Calculated properties

1. Hf$_{4}$PtCo [P4/mmm]: PBEsol+DMFT max. long-lived d moment (PM state) 0.575 μ_B, largest instantaneous d-electron local moment 1.532 μ_B, quasiparticle mass enhancement factor m*/m$_{b}$ 1.490
2. LiVI3 [P63/mmc]: PBEsol+DMFT (remark: not the ground state) max. long-lived d moment (PM state) 3.001 μ_B, largest instantaneous d-electron local moment 3.093 μ_B
3. BaNiZn [P$\bar{6}$m2]: PBEsol+DMFT max. long-lived d moment (PM state) 0.029 μ_B, largest instantaneous d-electron local moment 0.845 μ_B, quasiparticle mass enhancement factor m*/m$_{b}$ 1.105
4. ZnCo2Ga [Fm-3m]: PBEsol+DMFT max. long-lived d moment (PM state) 0.168 μ_B, largest instantaneous d-electron local moment 1.363 μ_B, quasiparticle mass enhancement factor m*/m$_{b}$ 1.516
5. Nb$_{6}$RhNi [Pm$\bar{3}$]: PBEsol+DMFT max. long-lived d moment (PM state) 0.120 μ_B, largest instantaneous d-electron local moment 1.739 μ_B, quasiparticle mass enhancement factor m*/m$_{b}$ 1.210
6. Mg$_{2}$Nb$_{2}$IBr$_{7}$ [Cm]: PBEsol+DMFT max. long-lived d moment (PM state) 1.174 μ_B, largest instantaneous d-electron local moment 1.845 μ_B
7. Y$_{2}$CoSn$_{3}$ [Cm]: PBEsol+DMFT max. long-lived d moment (PM state) 0.191 μ_B, largest instantaneous d-electron local moment 1.403 μ_B, quasiparticle mass enhancement factor m*/m$_{b}$ 1.157
8. TiPtAg [I4mm]: PBEsol+DMFT max. long-lived d moment (PM state) 0.132 μ_B, largest instantaneous d-electron local moment 1.586 μ_B, quasiparticle mass enhancement factor m*/m$_{b}$ 1.148